Simulation summary

According to DFT (r2SCAN), Lu3O4Cl (Cmcm, #63) has a ΔE_f of -3.63 eV/atom.

At the r2SCAN+D4 level, LiBH4 (Ama2) shows a ΔE_f of -0.36 eV/atom. In the lab, LiBH4 (Pnma) shows a formation enthalpy of -190.8 kJ/mol (298 K).

At the DFT (r2SCAN) level, CsAu2Sb (R-3m, #166) shows a ΔE_f of -0.34 eV/atom.

At the DFT-PBE level, BaAs (P41212, #92) shows a ΔE_f of -1.05 eV/atom.

At the DFT (r2SCAN) level, Ca3MnSnTe2 (P4/nmm) shows a ΔE_f of -1.32 eV/atom.

At the DFT (r2SCAN) level, Re2Ni2OsIr (P21/m, #11) shows a ΔE_f of -0.05 eV/atom.

At the r2SCANh level, Hf2SnO6 (Pbcn, #60) shows a ΔE_f of -3.15 eV/atom.

At the DFT-PBE level, AlHfTaO6 (P42nm, #102) shows a ΔE_f of -3.05 eV/atom.

According to DFT (r2SCAN), GdGaF6 (R-3, #148) has a ΔE_f of -3.60 eV/atom.

At the DFT (r2SCAN) level, SrLaMgTaO6 (C2/m, #12) shows a ΔE_f of -3.40 eV/atom.

According to DFT (r2SCAN), Hf2Os2Ir4B (P4/mmm, #123) has a ΔE_f of -0.74 eV/atom.

At the DFT (r2SCAN) level, ScVFeSi2 (C2/m, #12) shows a ΔE_f of -0.50 eV/atom.

At the DFT-PBE level, NdMg3 (P63/mmc, #194) shows a ΔE_f of -0.07 eV/atom.

At the DFT (r2SCAN) level, magnesium bromate (P21/c, #14) shows a ΔE_f of -0.55 eV/atom.

At the DFT (r2SCAN) level, MnPt2 (Pnma, #62) shows a ΔE_f of -0.59 eV/atom.

According to DFT (r2SCAN), Rb3FeO3 (P21/m) has a ΔE_f of -1.51 eV/atom.

At the r2SCAN+U level, Rb9Ni8O17 (Cm) shows a ΔE_f of -1.21 eV/atom.

According to r2SCAN+rVV10, NbSeBr2 (C2/m) has a ΔE_f of -1.01 eV/atom.

At the r2SCAN+U level, Mn5VO8 (P-1, #2) shows a ΔE_f of -2.14 eV/atom.

At the DFT (r2SCAN) level, RuOBr2 (Immm, #71) shows a ΔE_f of -0.71 eV/atom.

At the DFT (r2SCAN) level, Cu4V2O9 (P-1, #2) shows a ΔE_f of -1.49 eV/atom.

At the hybrid DFT (HSE06) level, RbPaS3 (Pm-3m, #221) shows a ΔE_f of -1.74 eV/atom.

At the DFT (r2SCAN) level, NaAuO2 (C2/c) shows a ΔE_f of -0.84 eV/atom.

According to DFT-PBE, Zr5Bi3 (P63/mcm, #193) has a ΔE_f of -0.32 eV/atom.

According to DFT (r2SCAN), SmRhSn (P-62m) has a ΔE_f of -0.94 eV/atom.

According to DFT-PBE, ErRhSn (P-62m, #189) has a ΔE_f of -0.89 eV/atom.

According to r2SCAN+rVV10, MnGeI (P-3m1) has a ΔE_f of -0.24 eV/atom.

According to r2SCAN+D4, SiHBr3 (P212121) has a ΔE_f of -0.69 eV/atom.

According to DFT (r2SCAN), KCdBi (P63/mmc, #194) has a ΔE_f of -0.41 eV/atom.

According to DFT (r2SCAN), Sr5PtPb2 (Fmmm) has a ΔE_f of -0.71 eV/atom.

At the r2SCAN+U+rVV10 level, Ba2MnO2(BO3) (Ima2, #46) shows a ΔE_f of -2.77 eV/atom.

According to DFT (r2SCAN), PtGa2Te4 (P-3m1, #164) has a ΔE_f of -0.42 eV/atom.